At the ωB97M-V/SMD//B3LYP-D4 level, the second intermediate in the aqueous cleavage of the B-O bond of B(OH)2-OSi(OH)3 (a cluster model of borosilicate glass) by HF2⁻ (3 further explicit waters, etchant at 1 mol/L, associative path; at this point: adduct) shows a B-O WBO (bond to leaving group) of 0.77, an intrinsic atomic orbital partial charge on the central boron atom of 0.94 e, a q_IAO(leaving O) of -0.92 e and a WBI(B–F, new bond) of 0.68.
At the ωB97M-V/SMD//B3LYP-D4 level, the first transition state in the aqueous cleavage of the B-O bond of BF2-OSi(OH)3 (a cluster model of borosilicate glass) by HF (3 further explicit waters, etchant at 1 mol/L, associative path; at this point: B-F forms and H transfer) shows a B-O WBO (bond to leaving group) of 1, an intrinsic atomic orbital partial charge on the central boron atom of 1.11 e, a q_IAO(leaving O) of -0.88 e and a bond order (Wiberg) of the nascent B–F bond of 0.15.
At the ωB97M-V/SMD//B3LYP-D4 level, the third transition state in the aqueous cleavage of the B-O bond of B(OH)2-OSi(OH)3 (a cluster model of borosilicate glass) by NH2OH (by its O) (3 further explicit waters, etchant at 1 mol/L, associative path; at this point: B-O breaks) shows a B-O WBO (bond to leaving group) of 0.34, an intrinsic atomic orbital partial charge on the central boron atom of 0.91 e and a q_IAO(leaving O) of -0.82 e.
At the ωB97M-V/SMD//B3LYP-D4 level, the third transition state in the aqueous cleavage of the B-O bond of B(OH)2-OSi(OH)3 (a cluster model of borosilicate glass) by H2SO4 (3 further explicit waters, etchant at 1 mol/L, its parts already together, associative path; at this point: B-O breaks) shows a B-O WBO (bond to leaving group) of 0.30, an intrinsic atomic orbital partial charge on the central boron atom of 0.91 e and a q_IAO(leaving O) of -0.80 e.
According to ωB97M-V/SMD//B3LYP-D4, the second transition state in the aqueous cleavage of the B-O bond of B(OH)2-OPO(OH)2 (a cluster model of borophosphosilicate glass) by F⁻ (3 further explicit waters, etchant at 1 mol/L, associative path; at this point: B-O breaks) has a B-O WBO (bond to leaving group) of 0.24, an intrinsic atomic orbital partial charge on the central boron atom of 0.99 e and a q_IAO(leaving O) of -0.99 e.
At the ωB97M-V/SMD//B3LYP-D4 level, the first intermediate in the aqueous cleavage of the B-O bond of B(OH)F-OSi(OH)3 (a cluster model of borosilicate glass) by H3PO4 (3 further explicit waters, etchant at 1 mol/L, associative path; at this point: adduct) shows a B-O WBO (bond to leaving group) of 0.83, an intrinsic atomic orbital partial charge on the central boron atom of 0.96 e and a q_IAO(leaving O) of -0.90 e.
At the ωB97M-V/SMD//B3LYP-D4 level, the second intermediate in the aqueous cleavage of the B-O bond of B(OH)2-OSi(OH)3 (a cluster model of borosilicate glass) by water (3 further explicit waters, in pure water, associative path; at this point: adduct) shows a B-O WBO (bond to leaving group) of 0.76, an intrinsic atomic orbital partial charge on the central boron atom of 0.90 e and a q_IAO(leaving O) of -0.91 e.
According to ωB97M-V/SMD//B3LYP-D4, the second intermediate state on the reaction path for B–O bond rupture by H3PO4 in water-solvated B(OH)2-OB(OH)2 (cluster model for B2O3) (3 further explicit waters, etchant at 1 mol/L, associative path; at this point: adduct) has a B-O WBO (bond to leaving group) of 0.49, an intrinsic atomic orbital partial charge on the central boron atom of 0.90 e and a q_IAO(leaving O) of -0.64 e.
At the ωB97M-V/SMD//B3LYP-D4 level, the first transition state in the aqueous cleavage of the B-O bond of [B(OH)2F-OSiH3]⁻ (a cluster model of borosilicate glass) by OH⁻ (3 further explicit waters, etchant at 1 mol/L, dissociative path; at this point: B-O breaks) (remark: continuum solvation is poor at so high a charge) shows a B-O WBO (bond to leaving group) of 0.27, an intrinsic atomic orbital partial charge on the central boron atom of 0.90 e and a q_IAO(leaving O) of -1.00 e.
At the ωB97M-V/SMD//B3LYP-D4 level, the second transition state in the aqueous cleavage of the B-O bond of B(OH)2-OB(OH)2 (a cluster model of B2O3) by HF with H3O⁺ (3 further explicit waters, etchant at 1 mol/L, its parts already together, associative path; at this point: 2 H transfers) shows a B-O WBO (bond to leaving group) of 0.57, an intrinsic atomic orbital partial charge on the central boron atom of 0.99 e and a q_IAO(leaving O) of -0.63 e.
According to ωB97M-V/SMD//B3LYP-D4, the second intermediate in the aqueous cleavage of the B-O bond of B(OH)2-OSi(OH)3 (a cluster model of borosilicate glass) by NH2OH (by its O) (3 further explicit waters, etchant at 1 mol/L, associative path; at this point: adduct) has a B-O WBO (bond to leaving group) of 0.51, an intrinsic atomic orbital partial charge on the central boron atom of 0.89 e and a q_IAO(leaving O) of -0.79 e.
According to ωB97M-V/SMD//B3LYP-D4, the second transition state for B–O bond cleavage in B(OH)2-OB(OH)2 (B2O3 cluster model) by HF in aqueous solution (3 further explicit waters, etchant at 1 mol/L, associative path; at this point: H transfer) has a B-O WBO (bond to leaving group) of 0.58, an intrinsic atomic orbital partial charge on the central boron atom of 0.98 e and a q_IAO(leaving O) of -0.66 e.